compound  symmetry  method  E_f [eV atom⁻¹]
hexagonal Mo₂ZrN₃  P6₃/mmc  PET-MAD-S 1.6 (machine-learned potential)  -0.80
orthorhombic CaPbZr₂O₆  Amm2  SevenNet-0 (machine-learned potential)  -2.84